Compound  Space group  Case  Functional  Remark  Surface energy [J/m2]  observed
Al2GeO7Si  Cm  (010)-oriented surface, film 11.8 angstroms in thickness  DFT (r2SCAN)  -  1.89  -
α-cristobalite GeO2  P41212  (100)-oriented surface, film 9.9 angstroms in thickness  DFT-PBE  doubtful: it includes the strain energy of another functional's geometry  0.49  -
Heusler AlRu2Ti  -  (110)-oriented surface, film 4.3 angstroms in thickness  DFT-PBE  doubtful: it includes the strain energy of another functional's geometry  2.31  -
HfNbO4  Pmmn  (010) surface, 7.2 Å film  DFT (r2SCAN)  -  0.97  -
C54 Si2Ti  -  (001)-oriented surface, film 8.5 angstroms in thickness  DFT (LDA)  doubtful: it includes the strain energy of another functional's geometry  2.27  -
PbS2Sn  R-3m  (10-10)-oriented surface, film 7.3 angstroms in thickness  MS2  doubtful: it includes the strain energy of another functional's geometry  0.29  -
ZnAl2  Immm  (001) surface, 4.2 Å film  DFT-PBEsol  -  1.09  -
C6Li  P6/mmm  (10-10)-oriented surface, film 7.5 angstroms in thickness  DFT-PBEsol  -  4.05  -
TiMoN2  P-3m1  (10-10) surface, 7.4 Å film  DFT-PBE  doubtful: it includes the strain energy of another functional's geometry  2.05  -
zinc-blende AlAs  F-43m  (110)-oriented surface, film 4.1 angstroms in thickness  PBE+D4  doubtful: it includes the strain energy of another functional's geometry  0.80  -
BInP2  R3m  (11-20)-oriented surface, film 3.6 angstroms in thickness  PET-MAD-S 1.6 (machine-learned potential)  -  0.24  -
ClFLi2  P4/mmm  (110)-oriented surface, film 21.2 angstroms in thickness  AM05  -  -0.22  -
Li2O  Fm-3m  (111)-oriented surface, film 13.4 angstroms in thickness  DFT (r2SCAN)  doubtful: it includes the strain energy of another functional's geometry  0.66  -
Ga2Li3  R-3m  (0001)-oriented surface, film 18.4 angstroms in thickness  PET-OMAD-S (machine-learned potential)  -  1.77  -
Fe3Mo  P63/mmc  (0001)-oriented surface, film 4.0 angstroms in thickness  EAM (force field)  -  1.41  -
wurtzite HgS  P63mc  (10-10)-oriented surface, film 14.7 angstroms in thickness  PBE+rVV10L  doubtful: it includes the strain energy of another functional's geometry  0.27  -
AsGa2InSb2  P3m1  (11-20)-oriented surface, film 8.6 angstroms in thickness  revPBE+D3  doubtful: it includes the strain energy of another functional's geometry  0.56  -
NbScSi2  Pmc21  (010)-oriented surface, film 15.6 angstroms in thickness  DFT (r2SCAN)  -  2.03  -
hcp Hf  -  (11-20)-oriented surface, film 8.0 angstroms in thickness  DFT-PBE  -  1.85  -
monoclinic AlGaO3  -  (100)-oriented surface, film 11.8 angstroms in thickness  DFT-PBEsol  -  0.56  -
Ag  R-3m  (11-20)-oriented surface, film 7.2 angstroms in thickness  EAM (force field)  -  1.08  Ag (Fm-3m): mean surface energy = 1.14 J/m² (crystal-vapour)
AgIn  P3m1  (11-20)-oriented surface, film 6.5 angstroms in thickness  DFT-PBE  -  0.40  -
alpha-BW  I41/amd  (110)-oriented surface, film 4.4 angstroms in thickness  DFT-PBE  doubtful: it includes the strain energy of another functional's geometry  2.49  -
B2 TiZn  Pm-3m  (110) surface, 8.8 Å film  DFT-PBEsol  -  2.10  -